Simulation summary

Cd3S2Se (P3m1, #156), uniaxial strain ε = +2% along [0001] | Stillinger-Weber (force field) | energy relative to the unstrained cell: 3.342 meV/atom | uniaxial stress, positive in tension: 2.053 GPa
ordered Sc0.5Al0.5N (P3m1, #156), ε_biax = -3% in the (0001) plane | PET-OMAD-S (machine-learned potential) | energy relative to the unstrained cell: 16.45 meV/atom | mean in-plane stress, positive in tension: -7.671 GPa
Ca3Ge5Si (R3, #146), ε_biax = -2.4% in the (0001) plane | PET-MAD-S 1.6 (machine-learned potential) | energy relative to the unstrained cell: 11.10 meV/atom | mean in-plane stress, positive in tension: -3.297 GPa
14H-CSi (P3m1, #156), uniaxial strain ε = +1.6% along [1-100] | EDIP (force field) | energy relative to the unstrained cell: 3.112 meV/atom | uniaxial stress, positive in tension: 5.979 GPa
FeNi2Pt (P-6m2, #187), uniaxial [1-100] strain of +2.4%, laterally clamped | MACE-MPA-0 (machine-learned potential) | energy relative to the unstrained cell: 6.395 meV/atom | uniaxial stress, positive in tension: 6.610 GPa
Al3C5Ti3 (P6_3/mmc, #194), ε_biax = +2% in the (0001) plane | PET-OMat-S (machine-learned potential) | energy relative to the unstrained cell: 12.37 meV/atom | mean in-plane stress, positive in tension: 9.013 GPa
rhombohedral Cl3CsGe (R3m, #160), uniaxial [1-100] strain of +1.5%, laterally clamped | SevenNet-l3i5 (machine-learned potential) | energy relative to the unstrained cell: 0.386 meV/atom | uniaxial stress, positive in tension: 0.236 GPa
Ge2Si2TaTi3 (Pmmm, #47), uniaxial strain ε = +4.5% along [010] | MACE-MPA-0 (machine-learned potential) | energy relative to the unstrained cell: 14.21 meV/atom | uniaxial stress, positive in tension: 6.738 GPa
Si11Sn (C222, #21), ε_biax = +1.6% in the (001) plane | SevenNet-0 (machine-learned potential) | energy relative to the unstrained cell: 3.029 meV/atom | mean in-plane stress, positive in tension: 1.818 GPa
ordered Mg0.5Zn0.5Te (P-4m2, #115), ε_biax = +1% in the (001) plane | DFT-PBE | energy relative to the unstrained cell: 0.835 meV/atom | mean in-plane stress, positive in tension: 0.459 GPa
BiLiO6Te (Imma, #74), ε_biax = +0.5% in the (001) plane | DFT-PBEsol | energy relative to the unstrained cell: 0.420 meV/atom | mean in-plane stress, positive in tension: 0.863 GPa
MoN2Ti (P-6m2, #187), ε_biax = -1% in the (0001) plane | CHGNet 0.3.0 (machine-learned potential) | energy relative to the unstrained cell: 2.588 meV/atom | mean in-plane stress, positive in tension: -4.733 GPa
hexagonal BN, (0001) plane strained biaxially by +2.4%, remaining dimensions unchanged | DFT (LDA) | energy relative to the unstrained cell: 34.21 meV/atom | mean in-plane stress, positive in tension: 25.42 GPa
Cu10Hg2S13Sb4 (I-42m, #121), ε_biax = +1% in the (001) plane | DFT-PBEsol | energy relative to the unstrained cell: 0.902 meV/atom | mean in-plane stress, positive in tension: 0.827 GPa
Mn2O5Sr2 (Pbam, #55), ε_biax = +1.5% in the (010) plane | MACE-MPA-0 (machine-learned potential) (remark: not the ground state) | energy relative to the unstrained cell: 2.600 meV/atom | mean in-plane stress, positive in tension: 2.074 GPa
ordered NbAs0.25P0.75 (Pmm2, #25), uniaxial [010] strain of +1.5%, laterally clamped | SevenNet-l3i5 (machine-learned potential) | energy relative to the unstrained cell: 3.405 meV/atom | uniaxial stress, positive in tension: 4.306 GPa